DFT results

BaGaSbF (#129), (101) face, film thickness 8.3 Å / TM / ionization energy 3.89 eV
AlGa2N3 (Cmc21), (100) surface, 4.7 Å film / HSE06@PBE / ionization energy 6.36 eV
Bi₂Te₃ (#62), freestanding sheet, N = 2 layers / TM / ionization energy 5.06 eV; vs measured: Bi2Te3 (R-3m): ionisation energy 5.3 eV (photoemission threshold)
Hf₂Zr₂SnS₁₀ (#12), freestanding sheet, number of layers: 1 / TM / ionization energy 6.58 eV
ordered In₀.₂₅Ga₀.₇₅Se₀.₇₅S₀.₂₅, freestanding sheet / optPBE-vdW / ionization energy 6.08 eV
ordered CdS₀.₄Se₀.₆ (#5), (100) face, film thickness 9.5 Å / r2SCAN meta-GGA / ionization energy 5.92 eV
Sb4S3Te3 (P2/m), sheet, 2 layers / TPSS / ionization energy 4.92 eV
ordered Sn₀.₄Ge₀.₆Se₀.₈Te₀.₂ (#8), (010) face, film thickness 8.2 Å / HISS+SOC / ionization energy 5.05 eV